Formula & Symmetry & Case & Functional & Remark & Computed bandgap energy [eV] & expt. \\
\hline
hexagonal Zn6ZrLu & P-6m2 & - & LDA & - & 0.00 & - \\
Mg2Zn3CdS2Se4 & P1 & -1.5% biaxial strain in the (100) plane & HSE06 & - & 2.85 & - \\
rhombohedral ordered Ge0.5Si0.5C & R3m & at 5 gigapascals & HSE12s & - & 1.00 & - \\
tetragonal InNdOSe2 & P4/nmm & - & mTASK & - & 0.00 & - \\
zinc-blende beryllium telluride & - & shear strain of +4.5% between the [110] and [001] directions & WC & doubtful: the pseudopotential, basis or grid may have caused an error & 2.69 & unstrained BeTe (F-43m): band gap = 2.8 eV \\
tetragonal ordered SrS0.25Se0.75 & P4/mmm & - & HSE03 & - & 2.94 & - \\
rhombohedral Al3B2P3As2 & R3m & -1.5% equibiaxial strain in (0001) & PBEsol & doubtful: the gap is so narrow that the bands may be crossed or inverted & 0.02 & - \\
orthorhombic Ti4CN3 & Amm2 & - & PBEsol & - & 0.00 & - \\